DFT results

formula, system, functional, remark, result
gaseous HfH(vinyl)3⁺, "doublet, rearranged, cation of: hydridotrivinylhafnium", ωB97X-D3(BJ), -, shortest Hf–C distance 2.140 Å
wurtzite Al0.67Sc0.33N with Zn on 2.08% of the cation sites and Hf on 2.08% of the cation sites, "stress-free, one quasi-random Al30Sc16HfZnN48 cell", DFT-PBEsol, the same calculation in r2SCAN+rVV10 missed its lab check, high-frequency dielectric constant perpendicular to the c axis 5.50; εzz^∞ (z ∥ c) 5.85
free pair of neutral zirconium and palladium atoms, "lowest-energy state found, with respect to the isolated atoms", scalar-relativistic PBE0, not checked against measurements, E_int at R = 0.3 Å 10872.7 eV; E_int at R = 0.35 Å 7433.2 eV; E_int at R = 0.4 Å 5218.0 eV; E_int at R = 0.45 Å 3669.7 eV; E_int at R = 0.5 Å 2663.1 eV; E_int at R = 0.6 Å 1513.9 eV
(101) face of alpha-cristobalite SiO2 carrying 4.9 hydroxyls per square nanometre as single silanols, "O atom (in Cl2HMoO2; bonded to H and Mo; donating an H bond to O) of the adsorbed product of the step O-MoOCl3* + H2O → O-MoOCl2(OH)* + HCl (earlier: MoOCl4 binds at O-H and loses Cl as HCl), surface concentration Γ = 0.61 nm⁻²", r²SCAN ΔSCF on r²SCAN+rVV10 geometries, "its lab check passed, but had no case like this; the product may have lower forms", "O 1s core-level binding energy (CLBE, from the surface's pre-adsorption vacuum level, aligned to one measured peak) 537.49 eV; O 1s binding energy shift relative to the substrate peak -0.48 eV; initial-state term of ΔEB(O 1s) relative to the substrate line 0.66 eV; final-state component of the O 1s CLS (referenced to the substrate line) -1.14 eV"